DFT results

LaScZn2Al2 (P-3m1)
functional: DFT (r2SCAN)
modulus of rigidity (G): 56.7 GPa
elastic modulus: 136 GPa
Poisson's ratio: 0.20
crystallographic density D$_x$: 4.90 g/cm3
bulk modulus B: 73.6 GPa
universal anisotropy: 0.15

zirconium platinum antimonide ZrPtSb (Pnma)
functional: DFT (r2SCAN)
magnitude of the Sb quadrupole coupling constant: 152 MHz
highest-frequency Sb NQR line: 44.9 MHz

Rb$_2$PaBr$_2$Cl$_4$ (I4/mmm)
functional: r2SCAN+rVV10
volume per atom: 32.6 Å³ per atom

CoNi$_3$Cu intermetallic (R3m)
functional: DFT (r2SCAN)
spontaneous magnetization: 0.84 T
DOS spin polarization at E$_F$: -67 %

Tl$_2$WOCl$_5$ (I4mm)
functional: r2SCAN+U+rVV10
Tl 6s orbital occupancy per atom: 2.0
occupied Tl 6s band center relative to the valence band maximum: -3.37 eV
Tl 6p orbital occupancy per atom: 0.5
occupied Tl 6p band center relative to the valence band maximum: -2.90 eV
W 5d orbital occupancy per atom: 3.6
occupied W 5d band center relative to the valence band maximum: -4.04 eV

CrMn$_3$Pd$_{12}$ intermetallic (P4/mmm)
functional: DFT (r2SCAN)
volume dependence of the magnetic moment, ∂ln m/∂ln V: 0.37
bulk modulus B: 163 GPa

C2H9N4O4P (Cc)
functional: r2SCAN+rVV10 shifted to the HSE06 gap
energy at which direct absorption first reaches 1 per micrometre: 6.51 eV
calculated energy difference ΔE (absorption onset minus band gap): 0.01 eV
energy at which direct absorption first reaches 10 per micrometre: 6.51 eV
coefficient of direct absorption for 589 nm light: 0.00 per μm
ideal solar cell efficiency for a 0.5 μm thick absorber with direct absorption only: 0.0 %

lead iron chloride PbFeCl$_5$ (C2/c)
functional: r2SCAN+U+rVV10
volume per atom: 31.8 Å³ per atom

niobium vanadium oxide NbVO$_4$ (P2/c)
functional: r2SCAN+U
largest spin magnetic moment in an atom-centered sphere: 1.51 Bohr magnetons

actinium plutonium selenide AcPuSe$_2$ (R-3m)
functional: r2SCAN+rVV10
m(Pu): 5.21 Bohr magnetons
m(Se): -0.03 Bohr magnetons

Y$_2$TiPt$_4$Ga$_3$ intermetallic (P-4m2)
functional: DFT (r2SCAN)
m(Ti): 0.14 Bohr magnetons

Co$_3$Ru intermetallic (P6$_3$/mmc)
functional: DFT (r2SCAN)
absorption cross section per particle volume (C$_{abs}$/V) for a small sphere immersed in water, 400 to 700 nm: 8.3 μm²/μm³
absorption cross section per particle volume (C$_{abs}$/V) for a small sphere immersed in water, 700 to 1350 nm: 3.2 μm²/μm³

NiTeO4 (Imma)
functional: r2SCAN+U+rVV10
m$_{dh}$*: 3.1 mₑ
effective density of states at the valence band edge at room temperature: 1.4e+20 cm^-3
ΔE to next VB (same spin): 0.06 eV

silver chromium titanium sulfide AgCrTiS$_4$ (P1)
functional: DFT (r2SCAN)
mean atoms-in-molecules (AIM) basin volume for Ag: 21.3 Å³
mean atoms-in-molecules (AIM) basin volume for Cr: 9.5 Å³
mean atoms-in-molecules (AIM) basin volume for Ti: 8.8 Å³
mean atoms-in-molecules (AIM) basin volume for S: 24.4 Å³

Pd(AsF$_6$)$_2$ (P-1)
functional: r2SCAN+rVV10
largest spin magnetic moment in an atom-centered sphere: 1.47 Bohr magnetons

ordered Hf$_{0.125}$Zr$_{0.75}$Ti$_{0.125}$ (Amm2)
functional: DFT (r2SCAN)
ħω_p: 3.66 eV
root-mean-square Fermi velocity: 3.97 ×10⁵ m/s
ρλ: 15.6 ×10⁻¹⁶ Ω m²
lowest free-carrier plasma energy: 3.64 eV
maximum Drude plasma frequency: 3.69 eV
ρλ product along the best axis: 13.7 ×10⁻¹⁶ Ω m²

HfZr$_3$C$_3$N (R3m)
functional: DFT (r2SCAN)
modulus of rigidity (G): 186 GPa
elastic modulus: 444 GPa
Poisson's ratio: 0.19
crystallographic density D$_x$: 8.21 g/cm3
bulk modulus B: 241 GPa
universal anisotropy: 0.00

thallium mercury zirconium iodide Tl$_2$Hg$_2$ZrI$_6$ (C2/m)
functional: r2SCAN+rVV10
Tl 6s orbital occupancy per atom: 2.0
occupied Tl 6s band center relative to the valence band maximum: -4.82 eV
Tl 6p orbital occupancy per atom: 1.0
Hg 5d orbital occupancy per atom: 10
occupied Hg 5d band center relative to the valence band maximum: -5.04 eV
Zr 4d orbital occupancy per atom: 2.7

Sm$_3$CuSiS$_7$ (P6$_3$)
functional: DFT (r2SCAN)
m$_h$* (ab plane): 1.3 mₑ
hole effective mass along the c axis: 5.2 mₑ

Ba6Zn7F26 (C2/m)
functional: hybrid DFT (HSE06)
calculated minimum direct band gap: 7.10 eV
calculated E$_{gap}$ with SO coupling: 6.98 eV

CaLa3Co (C2/m)
functional: DFT (r2SCAN)
ρ × λ (worst axis): 39.9 ×10⁻¹⁶ Ω m²
degree of spin polarization of the current: -29 %

CdHf$_2$TeO$_8$ (Cmmm)
functional: r2SCAN shifted to the HSE06 gap
energy at which direct absorption first reaches 1 per micrometre: 4.72 eV
calculated energy difference ΔE (absorption onset minus band gap): 0.93 eV
energy at which direct absorption first reaches 10 per micrometre: 5.05 eV
coefficient of direct absorption for 589 nm light: 0.00 per μm
ideal solar cell efficiency for a 0.5 μm thick absorber with direct absorption only: 0.0 %

NbMoGaC (P-3m1)
functional: DFT (r2SCAN)
absorptive part of the interband relative permittivity at 3 eV: 20
absorptive part of the interband relative permittivity at 5 eV: 11

Y3RhZn (Fmmm)
functional: DFT (r2SCAN)
absorptive part of the interband relative permittivity at 0.5 eV: 68
absorptive part of the interband relative permittivity at 0.75 eV: 47
absorptive part of the interband relative permittivity at 1 eV: 38
absorptive part of the interband relative permittivity at 1.25 eV: 32
absorptive part of the interband relative permittivity at 1.5 eV: 25
absorptive part of the interband relative permittivity at 2 eV: 16